Calculated properties

Crystal	Case	Method	Remark	on-site IFC of W (softest axis) [eV/Å²]	Intermediate principal value of the onsite force-constant tensor Φ_ii of the tungsten atom [eV/Å²]	on-site IFC of W (stiffest axis) [eV/Å²]
diamond (carbon)	point defect W_i, electrically neutral	r2SCAN	-	66.8	76.1	86.6
4H-silicon carbide	point defect W_Si, 4H polytype, quasicubic silicon site, +2 charge state	HSE06	from a small supercell, whose images affect the defect strongly	35.5	42.1	42.1